First-principles data

With HSE06, we obtain for a substitutional boron impurity (B_Ge) in diamond-cubic germanium [Fd-3m] (expt. lattice, q = -1, Td) an average B–Ge bond length (4 bonds of the defect B, 64-site supercell, single k-point) of 2.150 angstrom.